DFT results

Formula	System	Method	Remark	Lattice thermal conductivity κ_L at 200 K [W m-1 K-1]	Lattice thermal conductivity κ_L at 400 K [W m-1 K-1]	Lattice thermal conductivity κ_L at 600 K [W m-1 K-1]
4H-carborundum	substitutional cobalt impurity at the silicon site (Co_Si), hexagonal Si position in the 4H lattice, charge q = -2, 3 unpaired e⁻, free-carrier scattering omitted, defects at 1E20/cm3, directional avg.	PBEsol (partly with r2SCAN force constants) + T-matrix and Boltzmann transport	the same calculation in r2SCAN missed its lab check on dopants that give free carriers; the defect's scattering is probably a little low; leaves out scattering by the defect's spin or reorientation; from a small supercell, whose images affect the defect strongly	355	142	95.0